DFT-r2SCAN gives CoNiAl2 in P4/mmm (at 8 GPa) (remark: without LO-TO splitting) a highest Γ-point phonon frequency of 421 cm-1. DFT-PBE predicts that PdBeF6 in No. 148 (-3.6% (0001) biaxial strain) has a hole effective mass m_h* harmonically averaged over directions of 3.354 m_e, an E(ε) − E(0) of 9.598 meV/atom and a mean in-plane stress σ_∥ (positive = tensile) of -3.610 GPa. DFT-PBEsol gives TiSi2O6 in No. 21 a calculated direct band gap of 4.203 eV. PET-OMat-S (machine-learned potential) gives half-Heusler BiCoZr a volume per atom of 20.1 Å³/atom.